DFT results

Crystal	Space group	Case	Theory	Remark	Result	experimental value
MgAl2GeN4	I-42m	-	r²SCANh	-	net spin moment 0.0 μ_B/atom	-
monoclinic Rb2(SH)Br	P2_1/m	chlorine dopant on a sulfur site	the study of a defect in HSE06 (with r²SCAN+rVV10's lattice and size correction)	-	HSE06 defect acceptor level above the VBM 2.69 eV; min(ET − EV, EC − ET) for the deepest defect level in HSE06 1.86 eV; dopant donor level below the CBM (HSE06) 1.86 eV	-
BaCO3	R3m	-	r2SCAN	-	mass density 4.37 g cm⁻³; formation energy with respect to competing phases 21 meV/atom; cohesive energy 6.04 eV atom⁻¹	BaCO3 (witherite, Pnma): density 4.29 g/cm³ (specific gravity)
TiTa3B4	Pmm2	-	r2SCAN	-	elongation of the Wulff shape 1.07; particle flatness (Wulff model) 1.04; percentage of total facet area from the dominant form in the equilibrium morphology 37 %; average surface energy of the equilibrium crystal shape 3.50 J/m^2; E_form (5 nm NP) -0.602 eV atom⁻¹; Wulff shape sphericity Ψ 0.95	-
Mg3Al14O24	Cm	-	r2SCAN	-	bulk modulus B 201 GPa	-
LaLuO2	R-3m	(10-17) surface	r2SCAN	-	work function 2.6 eV	-
tetragonal TlBC4N4	I4_1/a	(101) face	r2SCAN	-	IP 7.9 eV	-
cubic NdCu4Ag	F-43m	-	r2SCAN	4f moments left out	net spin moment 0.0 μ_B/atom	-